Computed values

compound & space group & system & method & remark & mean density of states in a window of roughly ±0.2 eV centred on E$_F$ [states/eV per atom] \\
\hline
Au$_3$Cr(111) surface & Pm$\bar{3}$m, no. 221 & 4.7 Å film & PBEsol & doubtful & 0.631 \\
Cu$_4$Ni(001) surface & C2/m, no. 12 & 5.4 Å film & PBE & - & 0.552 \\
GeNi$_2$Si(010) surface & Pmc2$_1$, no. 26 & 11.5 Å film & revPBE & - & 0.504 \\
Fe & - & (110) slab, about 11 Å thick & LDA & doubtful & 1.812 \\
Nb3VN4 & P-6m2 & (11-20) surface, 5.8 Å film & r2SCAN & - & 0.579 \\
RhTi(11$\bar{2}$0) surface & R$\bar{3}$m, no. 166 & 8.8 Å film & PBEsol & - & 1.080 \\
AuCuSb(010) surface & Pmm2, no. 25 & 6.3 Å film & r2SCAN+SOC & - & 0.431 \\
L12 AuCu3 & Pm-3m & (111) surface, 4.3 Å film & PBEsol & - & 0.309 \\